First-principles data

crystal & symmetry & system & functional & remark & result \\
\hline
cubic BAs & F-43m & Si on B's site next to a vacancy of B, in its lowest form at each charge & HSE06 & the spin is unsure; not checked against measurements & relaxation volume (charge 0) 11.2 Å³; slope of the formation energy with tensile biaxial strain in the (001) plane (charge 0, minimum over orientations) -195 meV/%; slope of the formation energy with tensile biaxial strain in the (001) plane (charge 0, maximum over orientations) -74 meV/%; slope of the formation energy with tensile strain under uniaxial stress along [110] (charge 0, minimum over orientations) -112 meV/%; slope of the formation energy with tensile strain under uniaxial stress along [110] (charge 0, maximum over orientations) -35 meV/% \\
Si(110)–H (one H per top Si atom) modified by 6.4 nm⁻² of added H & - & recoil ejection of H from the surface, single trajectory, topmost H bonded to 1 surface Si atom and given 4.058 eV of kinetic energy along the outward normal, 1.25 nm² supercell, T = 0 K & r2SCAN molecular dynamics & - & rise of the H (at 2.03 fs) 0.53 Å; rise of the H (at 4.65 fs) 1.05 Å; rise of the H (at 8.53 fs) 1.56 Å; rise of the H (at 13.98 fs) 2.05 Å \\
amorphous In-Zn oxide (In:Zn = 2:1) & - & O atom (neighbours Zn at 1.97 Å (which has 4 O), In at 2.15 Å (4 O), In at 2.22 Å (6 O), In at 2.34 Å (6 O); 2.69 Å from the defect) at an O vacancy (charge +2; the missing O was bonded to 3 In; nearest metals In at 2.0 Å, In at 2.5 Å, In at 3.4 Å, In at 3.5 Å and In at 3.7 Å) & LAK with a full core hole on r2SCAN geometries & such values missed their lab check; a learned potential made the glass & shift of the onset of the O K-edge absorption (relative to the same atom without the defect) -0.67 eV; shift of the centroid of the O K-edge absorption (relative to the same atom without the defect) 0.00 eV \\
gas-phase reaction CoCp(CO)2 + Si(OCH3)(OSiH3)3 → Co(CH3O)(CO)2 + Si(OSiH3)3(cyclo[CHCHCHCHCH]) & - & second reactant: a molecular model of a methoxy group; surface modeled: silica & ωB97M-V//ωB97X-D3(BJ) & not checked against measurements & transition-state enthalpy at 298 K (relative to the separated reactants, singlet path, step 2 of 2) 230.8 kJ/mol \\
amorphous In-Ga-Zn-O (In:Ga:Zn = 3:1:1) & - & 14 Zn atoms, defect-free, melt-quenched sample 8 & LAK on r2SCAN geometries & such values missed their lab check; a learned potential made the glass & mean size of the quadrupole coupling C_Q of ⁶⁷Zn (over all) 22.7 MHz; mean size of the quadrupole coupling C_Q of ⁶⁷Zn (over the 9 bonded to 4 O) 23.1 MHz; mean size of the quadrupole coupling C_Q of ⁶⁷Zn (over the 3 bonded to 5 O) 14.3 MHz \\
stibnite Sb$_{2}$S$_{3}$ & Pnma & interstitial Pd atom & HSE06 & a lower state may be missing; less sure for a partly filled d or f shell; a charge may not be stable; this method missed its lab check & transition level above valence band (+4/+2) 0.25 eV; transition level below conduction band (+4/+2) 1.59 eV \\
gas-phase ion-pair formation e⁻ + LaCl3(NHMe2) → LaCl2(NHMe2)⁺ + Cl⁻ + e⁻ & - & - & CCSD(T)//ωB97X-D3(BJ) & not checked against measurements & thermochemical threshold energy at 0 K 7.13 eV \\
Si dangling bond with two C back-bonds and one N back-bond near the nitridated SiO2/4H-SiC(11-20) interface & - & 0.6 Å into the 4H-SiC from interface 1, total charge 0, reaction: Si• + H2O → Si-OH + H & HSE06 + transition-state theory with a kT/h prefactor & one path at one site in one model; the bonds that change differ from those named; not checked against measurements & log10 of the zero-point-corrected reverse rate per second (at 125 °C) 1.5; log10 of the zero-point-corrected reverse rate per second (at 400 °C) 6.4 \\
amorphous indium zinc oxide with an atomic In:Zn ratio of 5:1 & - & In atom (bonded to 6 O; 3.73 Å from the defect) at interstitial H (charge -1; as H on metal; nearest metals In at 1.8 Å, In at 1.9 Å, In at 2.1 Å, Zn at 3.1 Å and In at 3.4 Å) & HSE06 on r2SCAN geometries & such values missed their lab check, which had only other elements; a learned potential made the glass; the structure isn't a minimum in HSE06; usually not the lowest form at this charge; the sign means little, as η is near 1 & quadrupole coupling C_Q of ¹¹⁵In 171 MHz \\
Cl* on Ni-precovered, Al/Ni-terminated NiAl(110) (22.4 Ni*/nm²) & - & A = 0.94 nm² & rev-vdW-DF2 & the surface itself rearranges; the layer rearranges into a lower form than its reference & shortest bond from adsorbate Cl to surface Ni 2.19 Å \\
rutile SnO2 & P42/mnm & N on O's site next to Zn on Sn's site, charge +2, spin 1/2, about C1 symmetry, nucleus: Sn with 6 O at 2.02 to 2.14 Å, 3.18 Å from the atom with the most spin & HSE06 & - & net spin on the atom (in its Voronoi cell) 0.000 electrons; net s spin on the atom (in its PAW sphere) -0.001 electrons; net p spin on the atom (in its PAW sphere) -0.001 electrons; net f spin on the atom (in its PAW sphere) 0.001 electrons \\
H interstitial in amorphous In-Ga-Zn-O (In:Ga:Zn = 3:2:1) & - & mean over samples & r2SCAN + transition-state theory & a learned potential made the glass; the activation energy is too high, to judge by measurements & log10 of the defect's diffusivity in cm²/s (charge +1, at 100 °C) -16.3 \\